Computed values

crystal & space group & method & remark & heat of formation [eV atom⁻¹] \\
\hline
ordered ZrGe$_{0.5}$Sn$_{0.5}$ & P3m1, trigonal & r²SCAN & doubtful: it includes the strain energy of another functional's geometry & 0.01 \\